Computed values

[HSEsol] monoclinic ordered In₀.₂₅Ga₀.₇₅P₀.₅Sb₀.₅ (Pm, monoclinic), uniaxial strain ∥ [100]: -3%: total energy per atom referenced to zero strain = 9.631 meV/atom, axial stress under uniaxial loading (tensile positive) = -4.121 GPa
[PBEsol] monoclinic CdK₂Br₂Cl₂ (C2/m, monoclinic), under biaxial strain of -1.5% in the (001) plane: total energy per atom referenced to zero strain = 0.971 meV/atom, direction-averaged in-plane stress σ_ip (positive for tension) = -0.351 GPa
[optB88-vdW] trigonal Sn₃TiS₃Se₅ (P3m1, trigonal), uniaxial strain ∥ [1-100]: +0.8%: total energy per atom referenced to zero strain = 0.138 meV/atom, axial stress under uniaxial loading (tensile positive) = 0.663 GPa
[optB86b-vdW] 1T-HfSe2 (P-3m1), +4.5% shear strain between [1-100] and [0001]: total energy per atom referenced to zero strain = 1.701 meV/atom, shearing stress (τ) = 0.451 GPa